compound  space group  case  functional  remark  result
YRhPdZn(110) surface  F-43m, no. 216  11.4 Å thick film  DFT (PBEsol)  -  N(E) within ~0.2 eV of E$_{F}$ 0.436 states/eV per atom
CaCuZnAl  R3m, no. 160  neutral Ca on the Al site (Ca$_\text{Al}$), 32-site supercell, all Δμ = 0 relative to the elemental phases  DFT (r2SCAN)  -  energy of formation 1.93 eV
Ba4GeBr4  C2/m  (010) surface, 9.5 Å film  HISS+SOC  -  ionisation energy 2.59 eV
InSiTe$_{3}$  P-31m, no. 162  two-dimensional crystal, number of layers: 2  r²SCAN+D3(BJ)  -  cleavage energy E$_{cl}$ 0.28 J/m^2
Ba$_{8}$La(100) surface  I4/mmm, no. 139  6.3 Å thick film  DFT (PBEsol)  -  E$_{vac}$ − E$_{F}$ 2.52 eV
2H-VSe$_{2}$  -  two-dimensional crystal, 1 ML  HLE17  -  electron affinity (EA) 6.96 eV
Cs2AgCuBrCl5  Fmm2  -  DFT (r2SCAN)  -  mean nearest-neighbour (NN) separation for chlorine 2.302 Å
PbSnS2  -  (10-10) film, about 8 Å thick ({211} on the underlying cubic axes)  DFT-LDA  -  electron affinity (EA) 4.49 eV
Na$_{3}$H$_{2}$I  Immm, no. 71  -  TASK  -  effective mass of electrons 0.50 m0
ScInTiZnN  Pmmm, no. 47  -  PET-OMat-S (machine-learned potential)  -  enthalpy of mixing ΔH$_{mix}$ from the P4/mmm end members Sc$_{2}$TiZnN and In$_{2}$TiZnN -49.66 meV per atom
Ca$_{2}$CuZn$_{4}$Ge$_{3}$  P-4m2, no. 115  neutral Ge vacancy (V$_\text{Ge}$) (4-fold site), 30-atom supercell  DFT (r2SCAN)  -  N(E) within ~0.4 eV of E$_{F}$ 0.315 states/eV per atom
Hf$_{2}$TiV$_{2}$Se$_{10}$  P-3m1, no. 164  neutral interstitial Li atom (Li$_\text{i}$), 45-atom supercell  rVV10  -  largest displacement of a host atom 0.168 Å
CrPd$_{4}$(001) surface  I4/m, no. 87  5.8 Å thick film  PBEsol+DMFT  not the ground state  calculated E$_{gap}$ 0.00 eV
LaNi$_{2}$Al$_{3}$  P6/mmm, no. 191  neutral Al on the Ni site (Al$_\text{Ni}$), 54-site supercell, all Δμ = 0 relative to the elemental phases  r²SCAN+rVV10  -  energy of formation 0.30 eV
ordered SnTe$_{1.5}$S$_{0.5}$  Fmm2, no. 42  -  r²SCAN+D3(BJ)  -  bulk elastic modulus 24 GPa
NaLi$_{2}$AgI$_{4}$(100) surface  I-42m, no. 121  9.9 Å thick film  hybrid DFT (HSE06)  -  calculated lowest direct band-gap energy E$_{dir}$ 3.498 eV